crystal, symmetry, case, method, calculated VBM–CBM gap [eV], experimental value
wurtzite boron phosphide, -, -, rev-vdW-DF2, 1.1, BP (phase not stated): band gap = 2.1 eV (approximate value)
V2HfTa2C5, Immm, -, AM05, 0.0, -
monoclinic ordered Ta0.5Nb0.5VO5, "Pm, monoclinic", applied [010]–[100] shear of +3.38%, r²SCAN, 2.0, -
rhombohedral ordered Ga0.8Al0.2Sb, "R3m, rhombohedral", -, optB88-vdW, 0.0, "Ga0.8Al0.2Sb (alloy, F-43m): band gap = 0.94 eV (300 K, cast ingot, p-type 8.6e17 to 2.8e18 cm-3, optical)"
rutile SnO2, P42/mnm, -, HSE, 2.4, band gap = 3.6 eV (n-type)
trigonal Pb2SeCTe5, "P3m1, trigonal", under 2 GPa, HSE, 0.0, -
rhombohedral MoRu11, "R32, rhombohedral", "ε_[1-100] = -1%, uniaxial", GGA-PBE, 0.0, -
orthorhombic Ag3Sn4, "Amm2, orthorhombic", -, MS2, 0.0, -
PbSn3O4, -, sheet, HSE06@PBE, 3.6, -
tetragonal CdInGaSe4, "I-4, tetragonal", "(110) biaxial strain, ε = -1.5%", HSE06@PBE, 1.9, -
monoclinic YAl3N4, "Cm, monoclinic", in the unit cell of InAl3N4, B3LYP, 4.6, -
monoclinic In2AlPSb2, "Cm, monoclinic", "(001) biaxial strain, ε = -0.8%", GGA-PBE, 0.0, -
monoclinic Rb2NaAgTi2O6, "C2, monoclinic", applied [001]–[010] shear of +6.75%, GGA-PBEsol, 2.4, -
Co2NiCu, Cm, -, r²SCAN, 0.0, -
monoclinic Be2MgZn2O5, "Cm, monoclinic", -, PBE+D3(BJ), 2.4, -
GST124, -, two-dimensional structure, PBE0@PBE, 1.2, -
hexagonal InB3N2P2, "P-6m2, hexagonal", -, rev-vdW-DF2, 0.0, -
Cd4P6ICl, C2, -, HSE, 1.9, -
orthorhombic ordered Mg0.5Zn0.5O, "Pmma, orthorhombic", "(100)-plane biaxial strain: +2%, cell clamped out of plane", LDA, 1.3, "Mg0.5Zn0.5O (alloy): band gap = 4.5 eV (film, metastable solid solution)"
6H-zinc sulfide, -, -, HSE06@PBE, 3.2, band gap = 3.84 eV (6H)
orthorhombic Sr2OBr2, "Cmmm, orthorhombic", -, SCAN, 3.8, -
Hf2Ti2CN3, R3m, +1% biaxial strain in the (0001) plane, AM05, 0.0, -
AgAlPt3O8, R3m, -, GGA-PBEsol, 1.1, -
monoclinic ordered Sn0.25Ge0.25Si0.5O2, "C2/m, monoclinic", -, HSE06@PBE, 4.5, -